Simulation summary

crystal; case; method; remark; result
reaction Rh(EtCp)(chd)* → Rh(cyclo[CH2CHCHCHCHCH])(EtCp)* + H* on Rh(111) precovered with 7.6 O per nm²; 1.57 nm² cell, chd: 1,3-cyclohexadiene; harmonic transition-state theory on optB88-vdW//rev-vdW-DF2; "the same calculation in rev-vdW-DF2 missed its lab check on clean surfaces' barriers; the layer rearranges into a lower form than its reference; includes a transfer of charge that depends on the cell, and is probably overstated; the layer has a lower arrangement that the search missed; counts from the reactant's rearranged layer; the top may be too high, as its layer is in a higher form than the reactant's; the search may have missed a lower arrangement of the layer; may be too fast, as any rise to the separated fragments isn't counted"; "log10(k_f/s⁻¹) at 200 °C 9.8; log10(k_f/s⁻¹) at 300 °C 10.3; log10(k_f/s⁻¹) at 400 °C 10.6"
H-passivated Si(001)-2×1; "reaction Si(SiH3)4(g) + H* → Si(SiH3)3* + SiH4(g) (exchange with a surface group; the two bonds swap partners) at a surface Si atom, 2.36 nm² cell"; HSE06-D3(BJ)//r²SCAN+rVV10; its k-points omit Γ, so the gap may be too wide; "calculated band gap of the thin slab before the reaction step (surface states included) 2.40 eV; highest occupied orbital energy E_HOMO of the unreacted slab (vacuum level at zero) -5.62 eV; lowest unoccupied orbital energy of the unreacted slab on the vacuum scale -3.22 eV; calculated thin-slab band gap including surface states at the transition state 1.97 eV; calculated E_gap (thin slab, incl. surface states, after reaction, any gas product removed) 2.40 eV; E_HOMO − E_vac of the slab after the reaction step with any gaseous product removed -5.63 eV"
non-crystalline Ga-Zn oxide of metal composition Ga:Zn = 5:1; "Ga atom (neighbours O at 1.86, 1.89 and 1.95 Å; nearest metal Ga at 3.07 Å; 1.87 Å from the defect) with the most spin in its sphere at an O vacancy (charge +1; the missing O was bonded to 3 Ga; nearest metals Ga at 1.9 Å, Ga at 2.1 Å, Ga at 2.9 Å, Ga at 3.0 Å and Zn at 3.5 Å)"; HSE06 on r²SCAN geometries; "not checked against measurements; a learned potential made the glass; this method's Ga and In couplings were 30 to 70% too small in two measured radicals; the isotropic part lacks core polarization; this form is never the stable one in HSE06"; "A_iso(⁶⁹Ga) 2719 MHz; smallest-magnitude principal component of the ⁶⁹Ga HFC tensor 2648 MHz; intermediate-magnitude principal value of the ⁶⁹Ga hyperfine tensor 2649 MHz; principal ⁶⁹Ga hyperfine coupling constant of largest magnitude 2860 MHz"
α-GaN; Li–vacancy complex (Li_Ga–V_N), charge 0, spin 1/2, about Cs symmetry, nucleus: Ga with 4 N at 1.93 to 1.98 Å, 3.09 Å from the atom with the most spin, mean of 2 alike; DD-PBE0 on HSE06 geometries; this charge is never the stable one; "C_Q(⁶⁹Ga) 10.6 MHz; N↑ − N↓ in the atom's Voronoi cell 0.005 electrons"
non-crystalline In-Zn oxide of metal composition In:Zn = 1:1; "O atom (bonded to 3 In and 1 Zn; 2.86 Å from the defect) at an O vacancy holding two H (charge 0; as two H on metals; the missing O was bonded to 3 In; nearest metals In at 1.9 Å, In at 2.3 Å, In at 2.4 Å, Zn at 3.2 Å and Zn at 3.3 Å)"; r2SCAN; "not checked against measurements; a learned potential made the glass; includes a lasting rearrangement of the glass; with the core hole its sign may differ"; "initial-state chemical shift of the O 1s binding energy from its mean in the defect-free film 0.05 eV; initial-state O 1s core-level binding energy shift relative to the same atom in the defect-free structure -0.41 eV"
the gas-phase silylation GaF3 + SiHCl3 → Ga(SiCl3)F2 + HF; -; transition-state theory with Eckart tunneling on PW6B95-D3(BJ)//ωB97X-D3(BJ); not checked against measurements; "log10 rate constant (cm3 molecule-1 s-1, 100 °C, high-P limit) -31.5; log10 rate constant (cm3 molecule-1 s-1, 200 °C, high-P limit) -27.9; log10 rate constant (cm3 molecule-1 s-1, 300 °C, high-P limit) -25.5; log10 rate constant (cm3 molecule-1 s-1, 400 °C, high-P limit) -23.8"
solid Bi(C7H14NS2)3 (C7H14NS2 has SMILES CCCCN(CC)C(=S)[S-]); molecular crystal, space group P-1, 2 formula units per primitive cell; r²SCAN-D4//rev-vdW-DF2; the same calculation in rev-vdW-DF2 missed its lab check on differences between like compounds; sublimation enthalpy ΔH_sub at 298 K 229.0 kJ mol⁻¹
Ir/Ir(111), single adatom at a B-type step with alternating Ir and Co edge atoms; -; transition-state theory on RPBE with PBEsol's prefactor; "the same calculation in r2SCAN+rVV10 missed its lab check on barriers; the adatom is metastable, as it's lower once it enters or rearranges the surface; the added element's arrangement is assumed"; "rate constant k(25 °C) per path for descent of the step by hopping 290 s⁻¹; rate constant k(100 °C) per path for descent of the step by hopping 27000 s⁻¹; rate constant k(250 °C) per path for descent of the step by hopping 4.8e+06 s⁻¹; rate constant k(400 °C) per path for descent of the step by hopping 8.4e+07 s⁻¹"
2H-AlN; Be–Ge complex (Be_Al–Ge_Al), charge +1, spin 1/2, about C1 symmetry, nucleus: N with 4 Al at 1.89 to 1.90 Å, 2.88 Å from the atom with the most spin; r²SCAN on HSE06 geometries; -; "¹⁴N quadrupole coupling constant e²qQ/h 0.23 MHz; N↑ − N↓ in the atom's Voronoi cell 0.049 electrons"
reaction NiCp(NO)* → Ni(Cp)* + NO* on Ni-terminated δ-Ni2Si(100) (axes b < a < c) precovered with 3.8 Cl per nm²; 1.05 nm² cell; rev-vdW-DF2; the layer rearranges into a higher form than its reference, and a lower one may exist; "Ni-N bond length in the transition state (breaking bond) 3.16 Å; imaginary frequency of the transition state (magnitude, rigid slab) 57 cm^-1; net Bader charge of the adsorbate at the transition state -0.52 e; ΔZPE‡ (forward) -0.05 eV"
Rh65Ta35 with an amorphous structure; melt-quenched, atoms at rest; PBEsol + Kubo-Greenwood; "the same calculation in r2SCAN missed its lab check on glasses; a learned potential made the glass"; residual electrical resistivity 166 micro-ohm cm
free-standing (110) slab of tetragonal (P42/nmc) HfO2 with 8 cation layers; indexed on a 3.6 × 3.6 × 5.2 Å cell, bare; HSE06 on r²SCAN+rVV10 geometries; "not checked against measurements; it may have no barrier to the lower form; only metastable"; absolute difference in E_vac between the top and bottom surfaces 0.08 eV
addition channel of the gas-phase MoOCl4 + HBr reaction leading to Mo(OH)BrCl4; -; transition-state theory with Eckart tunneling on PW6B95-D3(BJ)//ωB97X-D3(BJ); "not checked against measurements; may be far slower at low pressure"; "log10 rate constant (cm3 molecule-1 s-1, 100 °C, high-P limit) -26.8; log10 rate constant (cm3 molecule-1 s-1, 200 °C, high-P limit) -24.1; log10 rate constant (cm3 molecule-1 s-1, 300 °C, high-P limit) -22.2; log10 rate constant (cm3 molecule-1 s-1, 400 °C, high-P limit) -20.8"
AbBcBbA BcCaCcB → AbBcBbA CaAbAaC interlayer slide in parallel bilayer MoGe2N4; sites lettered from the bottom, anions in capitals; r²SCAN+rVV10; not checked against measurements; "change in the electrostatic potential offset (upper vacuum plateau minus lower) -240.5 mV; switchable 2D sheet polarization (half the size of the change in dipole per area normal to the plane) 1.065 pC/m; interlayer binding energy 27.19 meV Å⁻²; activation energy for interlayer sliding 17.86 meV per unit cell; interlayer slip barrier per unit interface area 2.297 meV Å⁻²; max. interlayer shear stress 674 MPa"
amorphous In-Zn oxide (In:Zn = 5:1); "O atom (bonded to 2 In and 1 Zn; 3.68 Å from the defect) at an O vacancy (charge 0; the missing O was bonded to 4 In; nearest metals In at 1.9 Å, In at 2.3 Å, In at 2.5 Å, In at 2.7 Å and Zn at 3.1 Å)"; HSE06 on r²SCAN geometries; "such values missed their lab check; a learned potential made the glass; it may ionize in a larger cell"; ¹⁷O QCC (C_Q) 5.29 MHz
pristine Cu(100); "N atom (in C2H6N; bonded to 2 C, and to 2 Cu of the surface) of reacted Sn(NMe2)4 (split into C6H18N3Sn (on Cu) and C2H6N (on Cu)), coverage 0.99 per nm²"; r²SCAN ΔSCF on r²SCAN+rVV10 geometries; "its lab check passed, but had no case like this; other products may be lower"; N 1s BE (vs. E_F, one-point calibration to experiment) 397.67 eV
free-standing (101) slab of tetragonal (P42/nmc) HfO2 with 6 cation layers; indexed on a 3.6 × 3.6 × 5.2 Å cell, with 2 H2O taken up on each face, doped with 1 Si for Hf per 45 Å² cell, dopants in the second cation layer at the face with the lower vacuum level before doping; PBEsol on r²SCAN+rVV10 geometries; "not checked against measurements; sensitive to the arrangement of H"; Δ(ΔE_vac) on doping (higher minus lower vacuum-level face of the undoped film) 0.65 eV
initially bare rutile GeO2(110), after replacing 1.9 O per nm² by 2 Br each; reaction O(surface) + Br2(g) → 2 Br(surface) + 1/2 O2(g), 1.07 nm² cell; r²SCAN+rVV10; "not checked against measurements; sensitive to the slab's thickness"; mean energy change of the reaction on going from zero to this coverage 0.14 eV
amorphous SiO2 surface with 4.1 OH groups per square nanometer; reaction O-H* + Si3H8 → O-SiH2(SiH3)* + SiH4 (first ligand exchange), 1.45 nm² cell; r²SCAN+rVV10; one patch of a glass that a learned potential made; length of the newly formed Si–O bond in the product 1.64 Å
tetragonal (P42/nmc) Hf0.5Zr0.5O2 with La on 12.5% of the cation sites and Mo on 6.25% of the cation sites; stress-free, one quasi-random Hf13Zr13La4Mo2O64 cell; r2SCAN; "the same calculation in r2SCAN+rVV10 missed its lab check; the tetragonal cell is distorted, and is tetragonal only on average"; E − E_Pca2_1 -22.7 meV per formula unit
tetragonal rutile SnO2; Cd replacing Sn (Cd_Sn), charge +1, spin 3/2, about C1 symmetry, nucleus: Cd with 6 O at 2.11 to 2.31 Å, part of the defect, 2.3 Å from the atom with the most spin; HSE06; the isotropic part lacks core polarization; "A_iso(¹¹¹Cd) 238 MHz; axial part (A∥ − a_iso)/2 of the cadmium-111 hyperfine interaction 21.2 MHz"
hexagonal La2O3; Ge–Si complex (Ge_La–Si_La), charge +1, spin 1/2, about C1 symmetry, nucleus: La with 7 O at 2.31 to 3.01 Å, 4.88 Å from the atom with the most spin; r²SCAN on HSE06 geometries; "this charge is never the stable one; the isotropic part lacks core polarization"; "¹³⁹La Fermi contact hyperfine coupling 15.4 MHz; axial component T of the ¹³⁹La A-tensor (A∥ = a_iso + 2T) 2.71 MHz"
[Fe(C10H12N2O8)(OH)]2- in aqueous media; "pentagonal bipyramidal, sextet, ligand bound by 2 amine N and 4 carboxyl O; ligand, in any protonation state: ethylenediaminetetraacetate"; ωB97M-V/SMD//B3LYP-D4 with 12 explicit outer waters; -; total intrinsic atomic orbital (IAO) charge on the outer waters -0.57 e
surface reaction BBr* + H* → HBr* + B* on the W(110) surface; -; r²SCAN+rVV10//rev-vdW-DF2; not checked against measurements; ΔE of reaction with adsorbates at infinite separation 1.83 eV